TlH2AsO4 in Fdd2 by DFT-HSE06 => calculated energy gap 5.4 eV
Zr6BBi2 in P-62m by DFT-r2SCAN => ε2^inter(0.5 eV) 32, ε2^inter(0.75 eV) 41, ε2^inter(1 eV) 35, ε2^inter(1.25 eV) 32, ε2^inter(1.5 eV) 31, ε2^inter(2 eV) 21
Ba3PaZr2O9 in #164 by DFT-r2SCAN => principal component of the electric field gradient at the zirconium site 0.59 ×10²¹ V/m², ηQ(Zr) 0.00, Zr quadrupolar coupling constant CQ (absolute value) 2.52 MHz, highest nuclear quadrupole resonance frequency of zirconium 0.755 MHz
Sc2PtAl3 in #166 by DFT-r2SCAN => occupation n_3d per Sc atom 1.8, DOS-weighted average of E − EF over occupied Sc 3d states -1.71 eV, occupation n_5d per Pt atom 9.0, DOS-weighted average of E − EF over occupied Pt 5d states -4.18 eV, occupation n_3p per Al atom 2.5, DOS-weighted average of E − EF over occupied Al 3p states -3.46 eV